the reaction Rh(chd)* + O* → Rh(cyclo[CH2CHCHCHCHCH])* + OH* on Rh(100) (chd: 1,3-cyclohexadiene) was studied in optB88-vdW//rev-vdW-DF2 (remark: the same calculation in rev-vdW-DF2 missed its lab check; a lower path, on which other bonds change too, may exist), where its activation barrier from the separately adsorbed reactants equals 1.00 eV.

the reaction Mo((CH3)3CN)2Cl2* + Si* → Mo((CH3)3CN)2Cl* + SiCl* on Mo(110) precovered with 11.4 Si per nm² (1.75 nm² cell) was studied in rev-vdW-DF2 (remark: this method missed its lab check on clean surfaces' barriers; the surface itself rearranges; an adsorbed state may be short-lived), where its activation barrier from the separately adsorbed reactants equals 0.51 eV.